When orthorhombic BiCaCdK2Sb [I212121, No. 24] is calculated with PBEsol, the formation energy is -0.60 eV per atom.
When tetragonal ordered Ti0.25Hf0.25Zr0.5 [P4/mmm, No. 123] is calculated with HSE06, the formation energy is 0.14 eV per atom.
We ran AM05 on AlSc3Ru2 [P4/mmm] and found that its formation energy is -0.53 eV per atom.
When BaAgZn2Ga [Imm2] is calculated with HSE06 (remark: doubtful: it includes the strain energy of another functional's geometry), the formation energy is -0.25 eV per atom.